Calculations on BeGa2SiN4 (I-42m) with PBEsol on HSE06 bands with spin–orbit coupling yield an isotropic average of the electron mobility at T = 300 K of 414.3 cm2/V·s, an electron mobility in the ab plane at 300 K of 322.7 cm2/V·s, an electron mobility parallel to c at 300 K of 597.5 cm2/V·s, a 300 K hole mobility μp, avg. over crystal directions of 99.09 cm2/V·s, a μh (⊥ c, 300 K) of 99.14 cm2/V·s and a hole mobility along the c axis at 300 K of 98.99 cm2/V·s.
Measurements on unstrained Mg2Si (Fm-3m) find an electron mobility of 405 cm²/(V s) (300 K). Measurements on unstrained Mg2Si (antifluorite, Fm-3m) find a hole mobility of 70 cm²/(V s) (298 K). With PBEsol on HSE06 bands with spin–orbit coupling, we obtain for Mg2Si (magnesium silicide) (Fm-3m) (+1% equibiaxial strain in (110)) an isotropic average of the electron mobility at T = 300 K of 486.2 cm2/V·s, an electron mobility at 300 K averaged over directions in the strained plane of 530.0 cm2/V·s, an electron mobility perpendicular to the strained plane at 300 K of 398.5 cm2/V·s, a 300 K hole mobility μp, avg. over crystal directions of 209.8 cm2/V·s, a mean μp within the strained plane at T = 300 K of 118.8 cm2/V·s and a mobility of holes along the normal to the strained plane at T = 300 K of 391.9 cm2/V·s.
With PBEsol on HSE06 bands with spin–orbit coupling, we obtain for InAl2As3 (indium aluminum arsenide) (I-4m2) an isotropic average of the electron mobility at T = 300 K of 3273 cm2/V·s, an electron mobility in the ab plane at 300 K of 3292 cm2/V·s, an electron mobility parallel to c at 300 K of 3235 cm2/V·s, a 300 K hole mobility μp, avg. over crystal directions of 285.1 cm2/V·s, a μh (⊥ c, 300 K) of 318.9 cm2/V·s and a hole mobility along the c axis at 300 K of 217.7 cm2/V·s.
With PBEsol on HSE06 bands with spin–orbit coupling, we obtain for AuAlS2 (R-3m) (-1% biaxial strain in the (0001) plane) an isotropic average of the electron mobility at T = 300 K of 511.4 cm2/V·s, an electron mobility at 300 K averaged over directions in the strained plane of 552.0 cm2/V·s, an electron mobility perpendicular to the strained plane at 300 K of 430.3 cm2/V·s, a 300 K hole mobility μp, avg. over crystal directions of 48.44 cm2/V·s, a mean μp within the strained plane at T = 300 K of 48.42 cm2/V·s and a mobility of holes along the normal to the strained plane at T = 300 K of 48.47 cm2/V·s.
In the lab, unstrained CdS (hexagonal, P63mc) shows a hole mobility of 50 cm²/(V s) (300 K, highest reported). In the lab, unstrained CdS (wurtzite, P63mc) shows an electron mobility of 340 cm²/(V s). Calculations on greenockite (CdS) (+0.5% equibiaxial strain in (11-20)) with PBEsol on HSE06 bands with spin–orbit coupling yield an isotropic average of the electron mobility at T = 300 K of 389.3 cm2/V·s, an electron mobility at 300 K averaged over directions in the strained plane of 389.0 cm2/V·s, an electron mobility perpendicular to the strained plane at 300 K of 389.8 cm2/V·s, a 300 K hole mobility μp, avg. over crystal directions of 26.64 cm2/V·s, a mean μp within the strained plane at T = 300 K of 20.40 cm2/V·s and a mobility of holes along the normal to the strained plane at T = 300 K of 39.13 cm2/V·s.
Experiment gives AlN (P63mc) an electron mobility of 426 cm²/(V s) and a hole mobility of 14 cm²/(V s) (298 K). With PBEsol on HSE06 bands with spin–orbit coupling, we obtain for AlN (aluminum nitride) (Fm-3m) an isotropic average of the electron mobility at T = 300 K of 798.0 cm2/V·s and a 300 K hole mobility μp, avg. over crystal directions of 70.82 cm2/V·s.
Calculations on NbS2H (R3m) with PBEsol on HSE06 bands with spin–orbit coupling yield an isotropic average of the electron mobility at T = 300 K of 174.8 cm2/V·s, an electron mobility in the ab plane at 300 K of 165.6 cm2/V·s, an electron mobility parallel to c at 300 K of 193.0 cm2/V·s, a 300 K hole mobility μp, avg. over crystal directions of 112.3 cm2/V·s, a μh (⊥ c, 300 K) of 143.6 cm2/V·s and a hole mobility along the c axis at 300 K of 49.70 cm2/V·s.
Calculations on MgZn3S4 (P-43m) with PBEsol on HSE06 bands with spin–orbit coupling yield an isotropic average of the electron mobility at T = 300 K of 358.1 cm2/V·s, an electron mobility at 300 K averaged over directions in the strained plane of 358.1 cm2/V·s, an electron mobility perpendicular to the strained plane at 300 K of 358.1 cm2/V·s, a 300 K hole mobility μp, avg. over crystal directions of 28.69 cm2/V·s, a mean μp within the strained plane at T = 300 K of 28.69 cm2/V·s and a mobility of holes along the normal to the strained plane at T = 300 K of 28.69 cm2/V·s.
Calculations on layered hexagonal MgMoN2 (+1% equibiaxial strain in (0001)) with PBEsol on HSE06 bands with spin–orbit coupling yield an isotropic average of the electron mobility at T = 300 K of 156.8 cm2/V·s, an electron mobility at 300 K averaged over directions in the strained plane of 235.2 cm2/V·s, an electron mobility perpendicular to the strained plane at 300 K of 0.042 cm2/V·s, a 300 K hole mobility μp, avg. over crystal directions of 491.5 cm2/V·s, a mean μp within the strained plane at T = 300 K of 622.8 cm2/V·s and a mobility of holes along the normal to the strained plane at T = 300 K of 228.9 cm2/V·s.
With PBEsol on HSE06 bands with spin–orbit coupling, we obtain for AlB2P2As (I-4m2) (+1% equibiaxial strain in (001)) (remark: doubtful) an isotropic average of the electron mobility at T = 300 K of 459.4 cm2/V·s, an electron mobility at 300 K averaged over directions in the strained plane of 674.0 cm2/V·s, a 300 K hole mobility μp, avg. over crystal directions of 990.3 cm2/V·s, a mean μp within the strained plane at T = 300 K of 1014 cm2/V·s and a mobility of holes along the normal to the strained plane at T = 300 K of 943.4 cm2/V·s.
Calculations on chalcopyrite AgAlS2 (I-42d) (-1.2% biaxial strain in the (110) plane) with PBEsol on HSE06 bands with spin–orbit coupling yield an isotropic average of the electron mobility at T = 300 K of 324.1 cm2/V·s, an electron mobility at 300 K averaged over directions in the strained plane of 324.3 cm2/V·s and an electron mobility perpendicular to the strained plane at 300 K of 323.9 cm2/V·s.
Experimentally, WSe2 (P63/mmc) at ambient pressure has an electron mobility of 100 cm²/(V s). Calculations on 2H-WSe2 (under 4.5 GPa pressure) with PBEsol on HSE06 bands with spin–orbit coupling (remark: doubtful) yield an isotropic average of the electron mobility at T = 300 K of 315.3 cm2/V·s and an electron mobility parallel to c at 300 K of 344.4 cm2/V·s.
With PBEsol on HSE06 bands with spin–orbit coupling, we obtain for Ge2Si (P3m1) an isotropic average of the electron mobility at T = 300 K of 922.6 cm2/V·s, an electron mobility in the ab plane at 300 K of 936.0 cm2/V·s, an electron mobility parallel to c at 300 K of 895.7 cm2/V·s, a 300 K hole mobility μp, avg. over crystal directions of 1906 cm2/V·s, a μh (⊥ c, 300 K) of 2251 cm2/V·s and a hole mobility along the c axis at 300 K of 1217 cm2/V·s.
With PBEsol on HSE06 bands with spin–orbit coupling, we obtain for Ga2SSe2 (Imm2) an isotropic average of the electron mobility at T = 300 K of 358.9 cm2/V·s and a 300 K hole mobility μp, avg. over crystal directions of 12.99 cm2/V·s.
Calculations on Cd2SeTe (R3m) (-2% [0001] uniaxial strain) with PBEsol on HSE06 bands with spin–orbit coupling yield an isotropic average of the electron mobility at T = 300 K of 883.5 cm2/V·s, an electron mobility along the stress direction at 300 K of 899.2 cm2/V·s, an average electron mobility perpendicular to the stress at 300 K of 875.6 cm2/V·s, a 300 K hole mobility μp, avg. over crystal directions of 109.5 cm2/V·s, a 300 K mobility of holes in the loading direction of 31.12 cm2/V·s and an average μh normal to the stress axis at 300 K of 148.6 cm2/V·s.
Calculations on GaAlS2Se (Cm) (-1.2% [010] uniaxial strain) with PBEsol on HSE06 bands with spin–orbit coupling yield an isotropic average of the electron mobility at T = 300 K of 230.6 cm2/V·s, an electron mobility along the stress direction at 300 K of 232.3 cm2/V·s, an average electron mobility perpendicular to the stress at 300 K of 229.8 cm2/V·s, a 300 K hole mobility μp, avg. over crystal directions of 16.41 cm2/V·s, a 300 K mobility of holes in the loading direction of 32.01 cm2/V·s and an average μh normal to the stress axis at 300 K of 8.609 cm2/V·s.
Experimentally, unstrained ZnS (zincblende, F-43m) has an electron mobility of 0.014 m²/(V s) (293 K). Experimentally, unstrained ZnS (β, zincblende, F-43m) has a hole mobility of 10 cm²/(V s). Calculations on zinc-blende ZnS (-1% equibiaxial strain in (110)) with PBEsol on HSE06 bands with spin–orbit coupling yield an isotropic average of the electron mobility at T = 300 K of 459.4 cm2/V·s, an electron mobility at 300 K averaged over directions in the strained plane of 452.3 cm2/V·s, an electron mobility perpendicular to the strained plane at 300 K of 473.6 cm2/V·s, a 300 K hole mobility μp, avg. over crystal directions of 54.22 cm2/V·s, a mean μp within the strained plane at T = 300 K of 67.08 cm2/V·s and a mobility of holes along the normal to the strained plane at T = 300 K of 28.50 cm2/V·s.
With PBEsol on HSE06 bands with spin–orbit coupling, we obtain for Ba2Mg2P2O (I4/mmm) an isotropic average of the electron mobility at T = 300 K of 179.5 cm2/V·s, an electron mobility in the ab plane at 300 K of 244.2 cm2/V·s, an electron mobility parallel to c at 300 K of 50.18 cm2/V·s, a 300 K hole mobility μp, avg. over crystal directions of 43.57 cm2/V·s, a μh (⊥ c, 300 K) of 59.27 cm2/V·s and a hole mobility along the c axis at 300 K of 12.16 cm2/V·s.
Calculations on AlB2N2P (I-4m2) (+3% [001] uniaxial strain) with PBEsol on HSE06 bands with spin–orbit coupling yield an isotropic average of the electron mobility at T = 300 K of 342.8 cm2/V·s, an electron mobility along the stress direction at 300 K of 89.30 cm2/V·s, an average electron mobility perpendicular to the stress at 300 K of 469.5 cm2/V·s, a 300 K hole mobility μp, avg. over crystal directions of 134.1 cm2/V·s, a 300 K mobility of holes in the loading direction of 61.32 cm2/V·s and an average μh normal to the stress axis at 300 K of 170.6 cm2/V·s.
In the lab, Al0.5In0.5P (alloy, F-43m) shows an electron mobility of 400 cm²/(V s) (1e+17 carriers per cm³, 300 K, n-type, Se-doped). Calculations on InAlP2 (P3m1) (-0.75% uniaxial strain along [0001]) with PBEsol on HSE06 bands with spin–orbit coupling yield an isotropic average of the electron mobility at T = 300 K of 153.2 cm2/V·s, an electron mobility along the stress direction at 300 K of 141.3 cm2/V·s, an average electron mobility perpendicular to the stress at 300 K of 159.2 cm2/V·s, a 300 K hole mobility μp, avg. over crystal directions of 145.8 cm2/V·s, a 300 K mobility of holes in the loading direction of 80.04 cm2/V·s and an average μh normal to the stress axis at 300 K of 178.7 cm2/V·s.
When SnS2 (P-3m1) is measured, the electron mobility is 50 cm²/(V s) (single crystal) and the electron mobility is 18 cm²/(V s) (Hall mobility, n-type). With PBEsol on HSE06 bands with spin–orbit coupling, we obtain for 2H-SnS2 (P-3m1) an isotropic average of the electron mobility at T = 300 K of 54.76 cm2/V·s, an electron mobility in the ab plane at 300 K of 64.64 cm2/V·s, an electron mobility parallel to c at 300 K of 35.02 cm2/V·s, an electron mobility along the stress direction at 300 K of 64.64 cm2/V·s and an average electron mobility perpendicular to the stress at 300 K of 49.83 cm2/V·s.
With PBEsol on HSE06 bands with spin–orbit coupling, we obtain for LiYS2 (I41/amd) an isotropic average of the electron mobility at T = 300 K of 50.70 cm2/V·s, an electron mobility in the ab plane at 300 K of 63.88 cm2/V·s and an electron mobility parallel to c at 300 K of 24.36 cm2/V·s.
Calculations on NbTe2H (R3m) with PBEsol on HSE06 bands with spin–orbit coupling yield an isotropic average of the electron mobility at T = 300 K of 366.9 cm2/V·s, an electron mobility in the ab plane at 300 K of 339.7 cm2/V·s, an electron mobility parallel to c at 300 K of 421.1 cm2/V·s and a μh (⊥ c, 300 K) of 61.20 cm2/V·s.
With PBEsol on HSE06 bands with spin–orbit coupling, we obtain for In2SSe2 (Imm2) an isotropic average of the electron mobility at T = 300 K of 283.3 cm2/V·s.
Calculations on NaCl-type MgSe (+4.5% equibiaxial strain in (110)) with PBEsol on HSE06 bands with spin–orbit coupling yield an isotropic average of the electron mobility at T = 300 K of 103.1 cm2/V·s, an electron mobility at 300 K averaged over directions in the strained plane of 103.4 cm2/V·s, an electron mobility perpendicular to the strained plane at 300 K of 102.5 cm2/V·s, a 300 K hole mobility μp, avg. over crystal directions of 29.55 cm2/V·s, a mean μp within the strained plane at T = 300 K of 13.39 cm2/V·s and a mobility of holes along the normal to the strained plane at T = 300 K of 61.88 cm2/V·s.
With PBEsol on HSE06 bands with spin–orbit coupling, we obtain for MgZnO2 (magnesium zinc oxide) (P63mc) (under 3 GPa pressure) an isotropic average of the electron mobility at T = 300 K of 231.3 cm2/V·s, an electron mobility in the ab plane at 300 K of 251.4 cm2/V·s and an electron mobility parallel to c at 300 K of 190.9 cm2/V·s.
Calculations on AlSiP (R3m) (+0.75% equibiaxial strain in (11-20)) with PBEsol on HSE06 bands with spin–orbit coupling yield an isotropic average of the electron mobility at T = 300 K of 319.7 cm2/V·s, an electron mobility at 300 K averaged over directions in the strained plane of 367.2 cm2/V·s, an electron mobility perpendicular to the strained plane at 300 K of 224.9 cm2/V·s, a 300 K hole mobility μp, avg. over crystal directions of 319.4 cm2/V·s, a mean μp within the strained plane at T = 300 K of 133.6 cm2/V·s and a mobility of holes along the normal to the strained plane at T = 300 K of 691.2 cm2/V·s.
Calculations on Mg2SSe (R-3m) with PBEsol on HSE06 bands with spin–orbit coupling yield an isotropic average of the electron mobility at T = 300 K of 139.4 cm2/V·s, an electron mobility in the ab plane at 300 K of 140.3 cm2/V·s, an electron mobility parallel to c at 300 K of 137.6 cm2/V·s, a 300 K hole mobility μp, avg. over crystal directions of 34.33 cm2/V·s, a μh (⊥ c, 300 K) of 48.50 cm2/V·s and a hole mobility along the c axis at 300 K of 6.001 cm2/V·s.
With PBEsol on HSE06 bands with spin–orbit coupling, we obtain for MgScNO (P4/mmm) (+1.2% [001] uniaxial strain) (remark: doubtful) an isotropic average of the electron mobility at T = 300 K of 490.4 cm2/V·s, an electron mobility along the stress direction at 300 K of 42.20 cm2/V·s, an average electron mobility perpendicular to the stress at 300 K of 714.5 cm2/V·s, a 300 K hole mobility μp, avg. over crystal directions of 311.9 cm2/V·s and a 300 K mobility of holes in the loading direction of 35.06 cm2/V·s.
With PBEsol on HSE06 bands with spin–orbit coupling, we obtain for YSc2InN4 (yttrium scandium indium nitride) (I-4m2) (-0.8% equibiaxial strain in (001)) an isotropic average of the electron mobility at T = 300 K of 280.1 cm2/V·s, an electron mobility at 300 K averaged over directions in the strained plane of 385.9 cm2/V·s, an electron mobility perpendicular to the strained plane at 300 K of 68.42 cm2/V·s, a 300 K hole mobility μp, avg. over crystal directions of 123.8 cm2/V·s, a mean μp within the strained plane at T = 300 K of 183.8 cm2/V·s and a mobility of holes along the normal to the strained plane at T = 300 K of 3.710 cm2/V·s.
In the lab, unstrained AlAs (F-43m) shows a hole mobility of 100 cm²/(V s) (300 K). In the lab, unstrained AlAs (cubic, F-43m) shows an electron mobility of 180 cm²/(V s) (300 K). With PBEsol on HSE06 bands with spin–orbit coupling, we obtain for B3 AlAs (shear strain of +3.6% between the [001] and [110] directions) an isotropic average of the electron mobility at T = 300 K of 442.9 cm2/V·s and a 300 K hole mobility μp, avg. over crystal directions of 365.0 cm2/V·s.
With PBEsol on HSE06 bands with spin–orbit coupling, we obtain for KAg2PS4 (I-42m) an isotropic average of the electron mobility at T = 300 K of 141.2 cm2/V·s, an electron mobility in the ab plane at 300 K of 156.1 cm2/V·s, an electron mobility parallel to c at 300 K of 111.5 cm2/V·s, a 300 K hole mobility μp, avg. over crystal directions of 44.56 cm2/V·s, a μh (⊥ c, 300 K) of 47.73 cm2/V·s and a hole mobility along the c axis at 300 K of 38.20 cm2/V·s.